Simulation summary

| formula | system | functional | remark | reaction energy E$_{rxn}$, non-interacting separate adsorbates [eV] |
|---|---|---|---|---|
| the reaction Ru(acac)3* → Ru(acac)2* + acac* on Ru(10-11) | acac: acetylacetonate | r2SCAN+rVV10//rev-vdW-DF2 | this method puts whole depositions too far uphill; close to its periodic image, so may depend on the cell's size | -0.81 |
| the reaction H2* → 2 H* on Mo(110) precovered with 12.5 CO per nm² | 1.12 nm² cell | RPBE//rev-vdW-DF2 | not checked against measurements | 0.04 |